DFT results

We ran r2SCAN on the (110) surface of cubic NiGaAl (space group F-43m) (NSP calculation) and found that its surface energy per unit area is 1.51 J/m². We ran a fit to the RPA's screening (on r²SCAN's bands) on orthorhombic BiBeSiBO6 (space group Pca2_1) and found that its inverse screening length is 1.42 Å⁻¹. We ran r2SCAN on cubic Bi3Ir3O11 (space group Pn-3) and found that its crystallographic density D_x is 11.03 g/cm3, its E_hull (compound itself excluded from the hull) is -9 meV per atom, its cohesive energy (E_coh) is 4.60 eV/atom and its total DOS at the Fermi energy is 0.20 per eV per atom. We ran RPBE on the (001) surface of Rh2InAl (space group P4/mmm) and found that its ΔE_H (RPBE) is -0.21 eV. When monoclinic Mg7Be8InS16 (space group P2) is calculated with r²SCANh, the formation energy per atom is -1.32 eV/atom. When the (001) surface of orthorhombic Ta2WB2 (space group Pmmn) is calculated with RPBE, the DFT-RPBE adsorption energy E_ad of molecularly adsorbed N2 is -1.75 eV. When cuspidine-type Pr4Ga2O9 is calculated with r2SCAN, the formation energy per atom is -3.12 eV/atom. When hexagonal Ba3In2Ge2Br2 (space group P6_3/mmc) is calculated with r²SCAN+rVV10, the cell volume per atom is 33.5 A^3/atom. When the (01-12) surface of rhombohedral CuZn2Al3O8 (space group R-3m) is calculated with r2SCAN, the surface energy per unit area is 1.57 J/m². When tetragonal Hf5Os6Ga2 (space group I4/mmm) is calculated with PBEsol, the crystallographic density D_x is 17.22 g/cm3, the E_hull (compound itself excluded from the hull) is -4 meV per atom and the total DOS at the Fermi energy is 0.10 per eV per atom. When orthorhombic LaBiAl2O6 (space group Cmc2_1) is calculated with r2SCAN, the crystallographic density D_x is 7.54 g/cm3, the E_hull (compound itself excluded from the hull) is 38 meV per atom and the cohesive energy (E_coh) is 5.97 eV/atom. When Zr4Ge5As (space group Cmcm) is calculated with r2SCAN, the magnetic moment is 0.00 μB/atom.